First-principles data

- ZnSnO2 [Pm], at 4 GPa: HSE06 (remark: doubtful: the step to a band edge, which was taken from another method's bands, may not hold here) computed energy band gap 0.19 eV
- Sc5C3N [P63mc]: PBE computed energy band gap 0.00 eV